r2SCAN+rVV10 predicts that an unsupported (001) nanosheet comprising 6 cationic layers of orthorhombic Pca21-Hf0.5Zr0.5O2 (polar axis c, Hf and Zr in alternate planes, with 1 × (F⁻ added on the positive face and H⁺ added on the negative face) per 26 Å² cell) (remark: not checked against measurements) has a mean bond length in cation layer 1 (counted from the polarization's positive face) of 2.059 Å, a mean bond length in cation layer 2 (counted from the polarization's positive face) of 2.146 Å, a mean bond length in cation layer 3 (counted from the polarization's positive face) of 2.141 Å, a mean bond length in cation layer 4 (counted from the polarization's positive face) of 2.141 Å, a mean bond length in cation layer 5 (counted from the polarization's positive face) of 2.140 Å and a mean bond length in cation layer 6 (counted from the polarization's positive face) of 2.100 Å.
r2SCAN+rVV10 gives a free-standing ZrO2 slab (parent phase: monoclinic P21/c, orientation: (001), cation layers: 6) (with 2 × (O added as a peroxide) on each face per 27 Å² cell) (remark: not checked against measurements) a mean bond length in cation layer 1 (counted from the surface, mean of both faces) of 2.119 Å, a mean bond length in cation layer 2 (counted from the surface, mean of both faces) of 2.137 Å and a mean bond length in cation layer 3 (counted from the surface, mean of both faces) of 2.139 Å.
r2SCAN+rVV10 predicts that a free-standing (001) film of 5 cation layers cut from polar orthorhombic (Pca21) HfO2 (polar axis c, bare, faces named by its polarization as cut) (remark: not checked against measurements; the film left that phase as it relaxed, and what it became depends on the search) has a mean bond length in cation layer 1 (counted from the polarization's positive face) of 2.048 Å, a mean bond length in cation layer 2 (counted from the polarization's positive face) of 2.105 Å, a mean bond length in cation layer 3 (counted from the polarization's positive face) of 2.112 Å, a mean bond length in cation layer 4 (counted from the polarization's positive face) of 2.085 Å and a mean bond length in cation layer 5 (counted from the polarization's positive face) of 2.033 Å.
r2SCAN+rVV10 gives a wurtzite ZnO (10-10) slab model (space group P63mc, 6 cation layers, no substrate) (2×1 cell, with 1 × (O replaced by 2 F) on each face per 34 Å² cell) (remark: not checked against measurements) a mean bond length in cation layer 1 (counted from the surface, mean of both faces) of 1.961 Å, a mean bond length in cation layer 2 (counted from the surface, mean of both faces) of 1.971 Å and a mean bond length in cation layer 3 (counted from the surface, mean of both faces) of 1.969 Å.
r2SCAN+rVV10 predicts that an unsupported (100) thin film of β-phase (C2/m) Ga2O3 with a thickness of 6 cation layers (indexed on a 12.2 × 3.0 × 5.8 Å cell, bare) (remark: not checked against measurements) has a mean bond length in cation layer 1 (counted from the surface, mean of both faces) of 1.920 Å, a mean bond length in cation layer 2 (counted from the surface, mean of both faces) of 1.928 Å and a mean bond length in cation layer 3 (counted from the surface, mean of both faces) of 1.931 Å.
r2SCAN+rVV10 gives a free-standing (11-20) film of 10 cation layers cut from α (corundum, R-3c) Al2O3 (indexed on a 4.8 × 4.8 × 13.0 Å cell, bare) (remark: not checked against measurements) a mean bond length in cation layer 1 (counted from the surface, mean of both faces) of 1.851 Å, a mean bond length in cation layer 2 (counted from the surface, mean of both faces) of 1.899 Å, a mean bond length in cation layer 3 (counted from the surface, mean of both faces) of 1.898 Å, a mean bond length in cation layer 4 (counted from the surface, mean of both faces) of 1.898 Å and a mean bond length in cation layer 5 (counted from the surface, mean of both faces) of 1.898 Å.
r2SCAN+rVV10 gives a wurtzite AlN (0001) slab model (space group P63mc, 6 cation layers, no substrate) (2×2 cell, with 1 × (N³⁻ added on the positive face and N³⁻ taken off on the negative face) per 33 Å² cell) (remark: not checked against measurements) a mean bond length in cation layer 1 (counted from the polarization's positive face) of 1.898 Å, a mean bond length in cation layer 2 (counted from the polarization's positive face) of 1.891 Å, a mean bond length in cation layer 3 (counted from the polarization's positive face) of 1.887 Å, a mean bond length in cation layer 4 (counted from the polarization's positive face) of 1.887 Å, a mean bond length in cation layer 5 (counted from the polarization's positive face) of 1.882 Å and a mean bond length in cation layer 6 (counted from the polarization's positive face) of 1.817 Å.
r2SCAN+rVV10 gives a free-standing (001) film of 6 cation layers cut from α-PbO2-type (Pbcn) GeO2 (indexed on a 4.3 × 5.3 × 4.8 Å cell, bare) (remark: not checked against measurements) a mean bond length in cation layer 1 (counted from the surface, mean of both faces) of 1.780 Å, a mean bond length in cation layer 2 (counted from the surface, mean of both faces) of 1.883 Å and a mean bond length in cation layer 3 (counted from the surface, mean of both faces) of 1.890 Å.
r2SCAN+rVV10 predicts that a free-standing (01-11) film of 6 cation layers cut from hexagonal (P-3m1) La2O3 (indexed on a 3.9 × 3.9 × 6.1 Å cell, 2×1 cell, with 1 × (O replaced by 2 F) on each face per 55 Å² cell) (remark: not checked against measurements) has a mean bond length in cation layer 1 (counted from the surface, mean of both faces) of 2.407 Å, a mean bond length in cation layer 2 (counted from the surface, mean of both faces) of 2.445 Å and a mean bond length in cation layer 3 (counted from the surface, mean of both faces) of 2.447 Å.
r2SCAN+rVV10 gives a free-standing (0001) film of 10 cation layers cut from layered hexagonal (P63/mmc) GaN (indexed on a 3.3 × 3.3 × 4.7 Å cell, bare) (remark: not checked against measurements) a mean bond length in cation layer 1 (counted from the surface, mean of both faces) of 1.933 Å, a mean bond length in cation layer 2 (counted from the surface, mean of both faces) of 1.943 Å, a mean bond length in cation layer 3 (counted from the surface, mean of both faces) of 1.941 Å, a mean bond length in cation layer 4 (counted from the surface, mean of both faces) of 1.940 Å and a mean bond length in cation layer 5 (counted from the surface, mean of both faces) of 1.940 Å.
r2SCAN+rVV10 predicts that an unsupported (111) thin film of fluorite-structured CeO2 (Fm-3m) with 4 cation layers (bare) (remark: not checked against measurements) has a mean bond length in cation layer 1 (counted from the surface, mean of both faces) of 2.342 Å and a mean bond length in cation layer 2 (counted from the surface, mean of both faces) of 2.348 Å.
r2SCAN+rVV10 predicts that a free-standing α-PbO2-type (Pbcn) SnO2(100) slab with 4 cation layers (indexed on a 4.7 × 5.7 × 5.2 Å cell, bare) (remark: not checked against measurements) has a mean bond length in cation layer 1 (counted from the surface, mean of both faces) of 2.022 Å and a mean bond length in cation layer 2 (counted from the surface, mean of both faces) of 2.060 Å.